First-principles data

Crystal  Space group  System  Method  Remark  Result
α-Al2O3  R-3c  Sc on Al's site, charge -1, spin 1/2, about C1 symmetry, nucleus: O with 3 Al at 1.81 to 1.95 Å and 1 Sc at 2.19 Å, 2.19 Å from the atom with the most spin, the 2nd highest in isotropic coupling's size of 3 such  DD-PBE0 on HSE06 geometries  -  a_iso(¹⁷O) -5.71 MHz; ¹⁷O dipolar hyperfine coupling T (A∥ = a_iso + 2T) -1.74 MHz; ¹⁷O quadrupolar coupling constant C_Q 2.96 MHz; spin-up minus spin-down electron count in the atom's Voronoi cell 0.021 electrons
hexagonal La2O3  P-3m1  Ge-on-La substitution (Ge_La), overall spin moment 0 μB when the defect charge is -1, 1 μB when it is -2  DD-r2SCAN  one charge is never the lowest (negative U); the host also self-traps holes; such values missed their lab check  vertical luminescence energy for valence-band hole capture, initial defect charge -2 3.20 eV
SiOₓ glass (x = 1.5, simulated as Si44O66)  -  reaction Si-Si + H2 → Si-H + H-Si of one molecule with one Si-Si bond, at one 2.34 Å bond picked as typical, with the attacked Si bonded to 2 O and 2 Si, and the leaving Si to 4 Si at angles of 96°, 97° and 104° to the bond, with the molecule beside it, before it reacts  r2SCAN+rVV10  the glass is a bond-switching model  attacked-Si Bader charge 1.58 e; Bader charge q(Si) of the leaving atom 0.30 e; Bader charge of the molecule's attacking hydrogen 0.08 e; q_Bader(transferred H) -0.09 e
2H-MoSe2 (P63/mmc) with Ru on 4.17% of the Mo sites (6.7×10²⁰ cm⁻³)  -  bulk layered crystal, periodic array of neutral dopants, at the undoped r2SCAN+rVV10 lattice, site symmetry mm2, no spin-orbit coupling  TASK on r2SCAN+rVV10 geometries  not checked against measurements; another form is close in energy, and other methods may prefer it  shift on doping of the fourth-lowest level into which the conduction band edge splits 0.062 eV; spectral weight, fourth-lowest split CBM level 9 %; shift on doping of the fifth-lowest level into which the conduction band edge splits 0.202 eV; spectral weight of the fifth-lowest level into which the conduction band edge splits 9 %
interstitial H near the interface of orthorhombic HfO2(100) on amorphous Al2O3  -  1.5 Å into the orthorhombic HfO2 from interface 1, bonded to 1 Hf + 1 O at charge +1, bonded to 2 Hf at charge -1  HSE06 hybrid DFT  one site in one model; the H stays a proton, with its electrons on the stack's own atoms; this method missed its lab check  effective correlation energy U for defect charge q = 0 -2.85 eV
ordered Hf0.5Zr0.5O2  Pc  W-on-Hf substitution paired with an Y-on-Hf substitution (W_Hf–Y_Hf), polar orthorhombic phase, Hf and Zr in alternate (001) planes, charge -1, spin 1, about C1 symmetry, nucleus: Y with 7 O at 2.16 to 2.35 Å, part of the defect, 3.51 Å from the atom with the most spin  DD-PBE0 on HSE06 geometries  -  spin-up minus spin-down electron count in the atom's Voronoi cell 0.002 electrons
regular Si-O bond near the interface of SiO2 on relaxed Si0.25Ge0.75(001)  -  0.4 Å into the Si0.25Ge0.75 from interface 1, total charge 0, reaction: Si-O + H2 → Si-H + H-O  r2SCAN+rVV10  one path at one site in one model; the products have a lower arrangement; not checked against measurements  final-state energy relative to the isolated neutral site and gas-phase H2 1.37 eV
amorphous phase of Zn2SiO4  -  reaction Zn-O + H2 → Zn-H + H-O of one molecule with one Zn-O bond, one typical site with d(Zn–O) = 1.94 Å, CN(attacked Zn) = 4 O, CN(leaving O) = 1 Si + 2 Zn, angles at O = 101° and 134° to this bond  r2SCAN+rVV10  a learned potential made the glass; other bonds change too; reducing the cations instead may be far more favourable  ΔZPE‡ relative to the separated gas molecule and glass host 0.11 eV; ZPE-corrected minus uncorrected reaction energy (both measured from the free gas and the empty glass) 0.23 eV
the gas-phase dissociative electron attachment e⁻ + PtBr2(CO)2 → PtBr(CO)2⁻ + Br  -  -  CCSD(T)//ωB97X-D3(BJ)  not checked against measurements  0 K thermochemical limit for the reaction -0.35 eV
alpha-quartz GeO2  -  Mg-on-Ge substitution (Mg_Ge), charge +2, spin 2, about C1 symmetry, nucleus: Ge with 4 O at 1.72 to 1.82 Å, 4.24 Å from the atom with the most spin  HSE06 hybrid DFT  a lower, rearranged state exists; the ground state is unsure  germanium-73 quadrupole coupling constant (QCC) -38.7 MHz; electric field gradient asymmetry parameter 0.32; spin-up minus spin-down electron count in the atom's Voronoi cell -0.008 electrons; s-orbital spin population in the atom's PAW sphere -0.005 electrons; integrated p spin density inside the atomic PAW sphere -0.013 electrons; d-orbital spin population in the atom's PAW sphere 0.004 electrons
gaseous Rh(Me-amd)2  -  name: bis(N,N'-dimethylacetamidinato)rhodium  G0W0@ωB97X-D3(BJ)//ωB97X-D3(BJ)  not checked against measurements  E_B of occupied level 19 (numbered from the HOMO, degenerate levels grouped) 13.3 eV; E_B of occupied level 20 (numbered from the HOMO, degenerate levels grouped) 13.8 eV; E_B of occupied level 21 (numbered from the HOMO, degenerate levels grouped) 14.1 eV; E_B of occupied level 22 (numbered from the HOMO, degenerate levels grouped) 14.4 eV; E_B of occupied level 23 (numbered from the HOMO, degenerate levels grouped) 15.3 eV; E_B of occupied level 24 (numbered from the HOMO, degenerate levels grouped) 15.8 eV
bare rutile TiO2(110)  -  ordered monolayer of the phosphonic acid C2H7O3P (R-PO(OH)2 → RPO3H* + H*, R = ethyl, H* on a surface anion), 2-molecule cell, 5.23 molecules/nm²  optB88-vdW on rev-vdW-DF2 geometries  this kind of calculation missed its lab check; sensitive to the slab's thickness; such changes were mostly too negative; not every molecule is bonded to the surface; a proton has passed between the heads, so the equation gives their average form  change in work function after coating, taken as the vacuum-level step with band bending neglected -0.91 eV
CoCl2(10-14) with one added CoCl2 unit  -  ligand transfer Cl* + Al(CH3)3 → CH3* + AlCl(CH3)2, which hands CH3 to the added Co atom (originally bonded to 4 Cl), simulation cell with a 1.49 nm² cross-section parallel to the surface  r2SCAN+rVV10  not checked against measurements  initial-state adsorption energy E_ads (negative values indicate binding) -1.53 eV; ΔE (separated reactants → separated products) -0.04 eV
gaseous AsH2(SMe)  -  name: (methanethiolato)arsine  binary-encounter-Bethe (BEB) theory on G0W0 levels//ωB97X-D3(BJ)  this method missed its lab check  peak total electron-impact ionisation cross-section 12.3 Å²
the aqueous cleavage of the Hf-O bond of HfF3-OSi(OH)3 (a cluster model of a silicate of Hf) by HCl  -  3 further explicit waters, etchant at 1 mol/L, its parts already together, a path on which the metal first binds the new group  ωB97M-V/SMD//B3LYP-D4  this method missed its lab check; in ωB97M-V/SMD it lies below a neighboring minimum, so is no barrier from that side; includes the metal's uptake of water; the metal may hold too few waters; forms with a further bridge, which can be much lower, were left out  relative Gibbs energy of TS2 (hydrogen transfer, 25 °C, separated reactants as zero) -74.7 kJ mol⁻¹
diffusion of boron in bulk rhodium  -  -  RPBE  the same calculation in r2SCAN missed its lab check  substitutional B energy relative to the most stable B site there 1.25 eV; relative stability of the B interstitial (energy above the lowest-energy B state there) 0.00 eV